{"formula": "ZnPbBi2", "sg": "I-42d", "case": "on the lattice of ZnSnBi2", "xc": "vdW-DF-cx", "computed band gap [eV]": 0.00}
{"formula": "C4SiGe3", "sg": "R3m, No. 160", "xc": "HISS", "computed band gap [eV]": 0.00}
{"formula": "NbSr2O4", "sg": "I4/mmm, No. 139", "case": "uniaxially strained by +2% along [110], zero transverse strain", "xc": "PBEsol", "computed band gap [eV]": 0.00}
{"formula": "Ag3CuNa2Cl6", "sg": "C2, No. 5", "xc": "ωB97X", "computed band gap [eV]": 7.42}
{"formula": "HfTiZnIn", "sg": "P4mm", "case": "+2.4% biaxial strain in the (001) plane, other dimensions held", "xc": "HSE06", "computed band gap [eV]": 0.00}
{"formula": "w-BN", "case": "uniaxial strain ε = -2.4% along [11-20]", "expt.": "unstrained BN (h-BN, P63/mmc): band gap 6.1 eV", "xc": "HSE06", "computed band gap [eV]": 6.33}
{"formula": "PtK2O2", "sg": "Cmc2_1, No. 36", "xc": "PBE0-1/3+SOC", "computed band gap [eV]": 5.10}
{"formula": "CaAl2O4", "sg": "P6322", "xc": "MVS", "computed band gap [eV]": 4.10}
{"formula": "BiCuSrF", "sg": "P4/nmm, No. 129", "xc": "HSEsol", "computed band gap [eV]": 0.00}
{"formula": "YAgS2", "sg": "P2/m", "xc": "evGW0@r2SCAN", "computed band gap [eV]": 3.33}
{"formula": "Ni4Se3O", "sg": "I-42m, No. 121", "xc": "r2SCAN", "computed band gap [eV]": 0.00}
{"formula": "Pt2RbKCs2C4", "sg": "Cm, No. 8", "xc": "SCAN0", "computed band gap [eV]": 2.65}
{"formula": "SrH2PbO2BrCl", "sg": "Cm, No. 8", "case": "uniaxial strain ε = +2% along [100]", "xc": "r2SCANh", "computed band gap [eV]": 4.38}
{"formula": "V2CuRuNi2Ga2", "sg": "C222", "xc": "r2SCAN", "computed band gap [eV]": 0.00}
{"formula": "WNiO4", "sg": "P2/c, No. 13", "expt.": "band gap 2.97 eV (wolframite)", "xc": "LDA", "remark": "not the ground state", "computed band gap [eV]": 0.17}
{"formula": "Ag2Y2Sr3O5Se2", "sg": "I4/mmm, No. 139", "xc": "DD-RSH-CAM", "computed band gap [eV]": 2.81}